Calculated properties

rev-vdW-DF2//r2SCAN+rVV10 gives the ligand transfer F* + Si(CH3)4 → CH3* + SiF(CH3)3, which hands CH3 to a top Al atom (originally bonded to 5 F) on amorphous AlF3 (1.39 nm² cell) (remark: not checked against measurements; one site of one small amorphous model) an E_ads before reaction (negative = bound) of -0.56 eV, an energy change of reaction, separated reactants to products after desorption of 0.22 eV, an energy of the adsorbed products relative to the separated reactants, before desorption of -0.05 eV and a desorption energy (E_des) of the gas-phase product of 0.27 eV.

LAK on r2SCAN geometries predicts that an O atom (bonded to 1 In and 2 Ga; 3.97 Å from the defect) at interstitial H (charge -1; as H on metal; nearest metals Zn at 1.7 Å, Ga at 1.7 Å, Ga at 3.1 Å, Ga at 3.4 Å and Zn at 3.5 Å) in non-crystalline In–Ga–Zn oxide with [In]:[Ga]:[Zn] = 2:2:1 (remark: such values missed their lab check; a learned potential made the glass; usually not the lowest form at this charge) has a ¹⁷O C_Q of 5.10 MHz.

ωB97M-V//ωB97X-D3(BJ) gives the decomposition of gaseous CHF2CHF⁻ (loosely associated fragments) into neutral C2HF3 and the H⁻ anion (parent molecule: 1,2,2-trifluoroethyl radical) (remark: not checked against measurements) a dissociation energy D_0 of 2.92 eV.

r2SCAN+rVV10 gives HexSH adsorbed on hydroxylated monoclinic HfO2(-111), with 2.3 terminal OH and 2.3 bridging OH per nm² (molecular adsorption, coverage 0.76 nm⁻²) a net QTAIM charge of the adsorbate of 0.05 e and a shift in the local vacuum level above the surface upon adsorption of -0.46 eV.